{"formula": "orthorhombic Hf2TiCN2", "sg": "Imm2", "xc": "rMS-RPBEl", "remark": "doubtful: it includes the strain energy of another functional's geometry", "energy of formation [eV/atom]": -1.43}
{"formula": "tetragonal Lu2CrO6", "sg": "I-42m", "xc": "PET-MAD-S 1.6 (machine-learned potential)", "volume [Å³/atom]": 12.8}
{"formula": "tetragonal MgPt2Sn", "sg": "I4/mmm", "xc": "DFT (LDA)", "lowest optical phonon at the zone centre (negative if imaginary) [cm⁻¹]": 80.91}
{"formula": "tetragonal La2ScCu", "sg": "P4mm", "xc": "DFT (LDA)", "mean Fermi velocity [10⁵ m/s]": 2.842}
{"formula": "trigonal Sc2Pt3Zn", "sg": "P-3m1", "xc": "DFT-HSE06", "lowest optical phonon at the zone centre (negative if imaginary) [cm⁻¹]": 48.62}
{"formula": "CdZn5S4Te2", "sg": "P3m1", "xc": "TASK", "mean electron mass [m_e]": 0.23}
{"formula": "palmierite-type barium orthovanadate", "case": "P = 8 GPa", "xc": "DFT-r2SCAN", "remark": "without LO-TO splitting", "top optical phonon [cm-1]": 903}
{"formula": "TiNb2", "sg": "I4/mmm", "xc": "DFT-r2SCAN", "volume [Å³/atom]": 17.7}
{"formula": "rhombohedral Sr2ScSbO6", "sg": "R-3", "xc": "DFT-HSE06", "remark": "without LO-TO splitting", "top optical phonon [cm-1]": 798}
{"formula": "BaLaCuO4", "sg": "I4mm", "case": "+1% biaxial strain in the (001) plane", "xc": "MACE-MPA-0 (machine-learned potential)", "energy relative to the unstrained cell [meV/atom]": 1.196, "mean in-plane stress, positive in tension [GPa]": 1.230}
{"formula": "orthorhombic HfV2WN4", "sg": "Pmm2", "xc": "DFT-r2SCAN", "remark": "doubtful", "electron-phonon coupling constant λ": 0.184, "electrons' mean free path at 300 K [nm]": 7.910}
{"formula": "tetragonal ordered MgSe0.5Te0.5", "sg": "I-42d", "case": "(100) in-plane biaxial strain of -0.75%", "xc": "DFT-r2SCAN", "energy relative to the unstrained cell [meV/atom]": 0.466, "mean in-plane stress, positive in tension [GPa]": -0.331}